DFT results

At the r2SCAN on r2SCAN+rVV10 geometries level, a freestanding ZrO2 membrane with (010) faces and 2 cation layers, derived from the polar oIII polymorph (Pca2_1) (polar axis along c, 2 H2O adsorbed on each surface per 27 Å² cell) (remark: the same calculation in r2SCAN+rVV10 missed its lab check) shows a surface energy (mean of both faces, relative to the crystal and free H2O at 0 K) of -0.13 J/m^2.
According to r2SCAN+rVV10, a freestanding Hf0.5Zr0.5O2 membrane with (100) faces and 8 cation layers, derived from the tetragonal P42/nmc polymorph (indexing basis (a, b, c) = (3.6, 3.6, 5.2) Å, interleaved Hf and Zr planes, ε_∥ = +3% (biaxial), both faces bare) (remark: not checked against measurements; it may have no barrier to the lower form; only metastable) has a surface energy (mean of both faces, relative to the equally strained crystal) of 1.96 J/m^2, an energy relative to the unstrained bulk monoclinic (P21/c) phase of 738.1 meV per cation, an energy relative to the most stable structure found for this film of 104 meV per cation and an absolute vacuum-level difference between the two surfaces of 0.00 eV.